Calculated properties

Calculations on gamma-tellurium dioxide (+4.5% shear strain between [010] and [100]) with PBEsol (remark: doubtful: two programs disagree under PBEsol) yield a hole effective mass m_h* harmonically averaged over directions of 2.856 m_0.
With rev-vdW-DF2, we obtain for monoclinic AsSe2 (C2/m, monoclinic) (at 8 GPa) a mean atomic volume of 20.0 A^3/atom.
Calculations on TaW6Cu (P4/mmm) with v2-sregTM yield a near-Fermi-level density of states (DOS, window half-width ≈ 0.2 eV) of 0.584 states/eV per atom.
Calculations on cubic CdIn7 (Fm-3m, cubic) with HSE06 yield a theoretical bandgap of 0.00 eV.
Calculations on LaOs2In2B (P4/mmm) with LAK (remark: doubtful: it includes the strain energy of another functional's geometry) yield a heat of formation of -0.25 eV atom⁻¹.
With r2SCAN, we obtain for tetragonal Cs2HfClBr5 (I4mm, tetragonal) (on the lattice of Cs2TiClBr5) an average nearest-neighbor distance of 2.834 Å and an avg. NN distance at the Hf site (6 neighbors) of 2.581 Å.
With GW (G0W0@PBE), we obtain for cubic Fe (iron) (Fm-3m, cubic) a theoretical bandgap of 0.00 eV. In the lab, Fe (phase not stated) shows a band gap of 0 eV (a metal, no gap).
With PBEsol, we obtain for orthorhombic Co3Pd (Pmmn, orthorhombic) a v_L (polycrystal) of 5.953 km s⁻¹, an aggregate shear-wave velocity V_S of 3.140 km s⁻¹ and a Debye temperature derived from elastic moduli of 462.2 K.
With PBEsol, we obtain for rhombohedral MoWB4 (R-3m, rhombohedral) (R-3m order with 0% unlike pairs) a near-Fermi-level density of states (DOS, window half-width ≈ 0.4 eV) of 0.284 states/eV per atom and a total energy minus that of the R-3m configuration in which 14% of pairs are unlike of 1.035 meV per atom.
Calculations on cubic CeNi2In (Fm-3m, cubic) with optPBE-vdW yield a lowest optical-branch frequency at the BZ center (negative for an imaginary mode) of -35.03 cm^-1.
With PBEsol, we obtain for rhombohedral CuGa4MnSe8 (R3m, rhombohedral) (+3% biaxial strain in the (0001) plane) a lattice strain Δd/d_0 of the (0001) planes of -1.997 %.
With WC, we obtain for orthorhombic LiCoN (Pmn21, orthorhombic) a near-Fermi-level density of states (DOS, window half-width ≈ 0.2 eV) of 0.497 states/eV per atom.
Calculations on hexagonal V2GaB (P63/mmc, hexagonal) with PET-OMAD-S (machine-learned potential) yield a lowest optical-branch frequency at the BZ center (negative for an imaginary mode) of 97.54 cm^-1.
Calculations on monoclinic Pb4Zn4Se2Te3S3 (Pm, monoclinic) with PBEsol (remark: doubtful: the cells may differ in a second way, such as a distortion that only some of them made, so their differences needn't come from the stated change) yield a mean atomic volume of 26.2 A^3/atom.
Calculations on monoclinic Sr2Fe2BiPN (Cm, monoclinic) with HSE06 (remark: doubtful: it includes the strain energy of another functional's geometry) yield a heat of formation of -0.52 eV atom⁻¹.
Calculations on orthorhombic Ba3SnTe4 (Pmm2, orthorhombic) with PBEsol yield a heat of formation of -1.37 eV atom⁻¹.